Task: estimate the DFT (r2SCAN) result for OsTeSe [#198].
Answer: formation energy per atom -0.19 eV atom⁻¹